formula  symmetry  system  theory  formation energy of H_i⁺ at the VBM [eV]
MgZn2N2  P-3m1  interstitial H  r2SCAN, against HSE06's band edges  -0.10
Rb2Cu2HfSe4  No. 132  interstitial H atom  the study of a defect (r2SCAN, against HSE06's band edges)  0.88
CdInPS  R3m  interstitial H  r2SCAN, against HSE06's band edges  0.34
Cu2HgIn2S5  Cm  interstitial H  r2SCAN, against HSE06's band edges  0.70
BAs  No. 166  interstitial H atom  r2SCAN+rVV10, against HSE06's band edges  1.77
Sr3LaAlNb4SiO14  No. 4  interstitial H atom  r2SCAN, against HSE06's band edges  1.54
CdIn2SnAs4  No. 121  interstitial H atom  r2SCAN, against HSE06's band edges  0.91